compound, symmetry, case, method, remark, result
splitting of the silicon–bromine bond of Si(SiH3)3–Br (a cluster mimicking silicon etched with a halogen) by HF2⁻ in water, -, "3 additional explicit water molecules, 1 M etchant, associative mechanism", PBE0-D3(BJ)/SMD//B3LYP-D4, "this method missed its lab check; rough, as its top isn't a saddle", Gibbs free energy barrier at 25 °C (largest rise from the reactants or any preceding minimum) 27.4 kJ mol⁻¹; base-10 logarithm of the per-bond Eyring rate in s⁻¹ at 25 °C and an etchant concentration of 1 mol L⁻¹ 8.0
gaseous Cu(acac)(NMe3), -, name: (acetylacetonato)(trimethylamine)copper, G0W0@ωB97X-D3(BJ)//ωB97X-D3(BJ), not checked against measurements, "IE of occupied level 25, numbered from the top with degenerate levels merged 21.8 eV; IE of occupied level 26, numbered from the top with degenerate levels merged 23.4 eV; IE of occupied level 27, numbered from the top with degenerate levels merged 23.8 eV; IE of occupied level 28, numbered from the top with degenerate levels merged 29.5 eV; IE of occupied level 29, numbered from the top with degenerate levels merged 30.5 eV"
O at the Σ11 (113)[1-10] STGB in fcc Al, -, "interstitial segregant, 1.08 atoms/nm² of boundary", r²SCAN, -, "minimum O-Al distance 1.86 angstrom; GB expansion along the plane normal, referenced to the clean GB 0.04 angstrom"
Ta2AlC, P63/mmc, "F trapped at a vacancy of C, F next to 3 Ta and 3 Al", RPBE on rescaled r²SCAN geometries, not checked against measurements; a site further from the vacancy may bind it more, "interstitial F–vacancy binding energy without zero-point correction (positive = attractive) -0.85 eV; Eb(F–vacancy) for interstitial F (positive = bound, incl. r²SCAN ZPE) -0.87 eV"
O_i near the a-HfO2/a-SiO2 interface, -, "1.0 Å into the amorphous HfO2 from interface 2, bonded to 2 Hf + 1 O at charge +2, bonded to 2 Hf + 1 Si at charge -2, Fermi level at the VBM of amorphous HfO2, against O2 molecules", HISS, one site in one model; the defect moves or rebonds away from this site; not converged with the cell's size; not checked against measurements, E^f (q = -2) 6.10 eV
gold dialuminide, "Fm-3m, no. 225", "vacancy-mediated Pt diffusion, from substitutional Pt on the Al sublattice plus an Al vacancy, the most stable pair having Pt on an Au site", PBEsol on r²SCAN geometries, not checked against measurements; activation energies built on it missed their lab check, "migration barrier in all three dimensions 1.48 eV; maximum saddle-point energy of the dopant-moving jumps, with the lowest dopant–vacancy pair as zero 1.48 eV"
pristine (111) facet of Ag, -, "ordered monolayer of the alkyne C12H5F17 (R-C≡CH → RCC* + ½ H2, R = 1H,1H,2H,2H-perfluorodecyl), 2.32 molecules per square nanometre, with 1 in the computational cell", BEEF-vdW on rev-vdW-DF2 geometries, not checked against measurements, reaction energy per molecule relative to the uncoated surface and gas-phase molecules (negative = favorable) -0.47 eV; WF of the uncoated surface 4.63 eV
beta-trisilicon tetranitride, -, "Hf-C pair (Hf_Si–C_Si), charge -3, spin 1/2, about C1 symmetry, nucleus: Si with 4 N at 1.77 to 1.91 Å and 1 C at 1.93 Å, 1.93 Å from the atom with the most spin", r²SCAN on HSE06 geometries, the isotropic part lacks core polarization, isotropic HFCC of ²⁹Si 19.7 MHz; A_dip(²⁹Si) (A∥ = A_iso + 2A_dip) 1.53 MHz
"vacancy-compensated Sr-doped Pca2₁ HfO2, Sr on 6.25% of cation sites and vacancies on 3.12% of O sites", -, "film orientation (001), biaxial strain 0%, one Hf30Sr2O62 SQS, switching path: uniform, via Pbcm, oxygen through the cation planes", PBEsol, the same calculation in r2SCAN+rVV10 missed its lab check; real films switch at far lower fields, "intrinsic coercive field for forward switching, from the steepest slope of the energy path 18.5 MV/cm; Ec (intrinsic, max. path slope, backward) 18.5 MV/cm"
pristine monoclinic HfO2(-111), -, "surface O atom (bonded to 2 Hf, and to Hf of the adsorbate; 0.1 Å above the adsorbate-free surface's top heavy atom) beside intact adsorbed HfI4, surface coverage 0.76 nm⁻²", PBEsol ΔSCF on r²SCAN+rVV10 geometries, "its lab check passed, but had no case like this", "O 1s BE (vs. E_vac of the adsorbate-free surface, one-point calibration to experiment) 535.70 eV; O 1s core-level shift with respect to the substrate line 0.05 eV"
clean (111) surface of Cu2O, -, "recoil ejection of O from the surface, outward normal impulse on the oxygen atom, bound to the surface via 3 copper neighbors and recessed 0.01 Å from the highest atom, recoil energy 7.197 eV, one trajectory in a 1.24 nm² cell at 0 K", r²SCAN molecular dynamics, -, spin moment inside the atomic spheres of the oxygen at 5.94 fs 0.00 μB; spin moment inside the atomic spheres of the oxygen at 12.99 fs 0.00 μB; spin moment inside the atomic spheres of the oxygen at 23.17 fs 1.17 μB; spin moment inside the atomic spheres of the oxygen at 34.65 fs 1.30 μB; spin moment inside the atomic spheres of the oxygen at 51.74 fs 1.41 μB; spin moment inside the atomic spheres of the oxygen at 72.74 fs 1.47 μB
SiHCl2 on Si-terminated Mo3Si(110) with 14.8 F atoms per nm² preadsorbed, -, lateral cell area: 1.35 nm², optB88-vdW//rev-vdW-DF2, "the same calculation in rev-vdW-DF2 missed its lab check on clean surfaces; the surface itself rearranges; the layer rearranges into a higher form than its reference, and a lower one may exist; the layer has a lower arrangement that the search missed; may include a further rebuilding of the surface", "formation energy referenced to gas-phase HCl, SiH4 and H2 -1.97 eV; adsorption energy relative to that on the clean surface (positive = destabilized) 0.87 eV"
a-In-Ga-O (cation ratio In:Ga = 1:5), -, "Ga atom (bonded to 4 O; 3.94 Å from the defect) at interstitial H (charge +1; as a hydroxyl; nearest metals Ga at 2.5 Å, Ga at 2.6 Å, In at 2.8 Å, Ga at 2.8 Å and Ga at 2.8 Å)", LAK on r²SCAN geometries, such values missed their lab check; a learned potential made the glass; includes a lasting rearrangement of the glass, ⁷¹Ga QCC (C_Q) -19.3 MHz
"wurtzite ZnO(10-10) surface, hydroxylated to 3.0 terminal OH nm⁻² and 3.0 bridging OH nm⁻², with 3.0 H2O nm⁻²", -, "reaction O-H* + Ta(NMe2)5 → O-Ta(NMe2)4* + HNMe2 (first ligand exchange), lateral cell area of 1.34 nm²", r²SCAN+rVV10, -, zero-point vibrational contribution to ΔE_ads in the pre-reaction state -0.02 eV; zero-point energy correction to the reaction energy from the separated reactants to the separated products 0.03 eV
germanium, -, "As-As pair (As_Ge–As_Ge), ground-state configuration in each charge state", DD-r²SCAN, the pair may not be bound, "relaxation volume of the defect with charge +1, electron chemical potential at the VBM 8.1 Å³; relaxation volume (charge state +1, electron reservoir at the CBM) 15.9 Å³; rate of change of the formation energy with equibiaxial tensile strain in (001), charge +1, Fermi level at the top of the valence band -49 meV/%; dE_f/dε for uniaxial stress ∥ [110] (ε > 0 in tension, q = +1, EF = E_VBM, min. over orientations) -54 meV/%; maximum strain derivative of the defect formation energy over orientations, uniaxial tension along [110], charge state +1, Fermi level at the VBM 6 meV/%"
"In-Ga-Zn oxide (amorphous, 1:4:1 metal atomic ratio)", -, "O atom (bonded to 4 Ga at 1.89 to 2.20 Å), quenched, defect-free, sample ID 7", r²SCAN with semicore states, such values missed their lab check; a learned potential made the glass, ¹⁷O quadrupolar coupling constant C_Q -3.41 MHz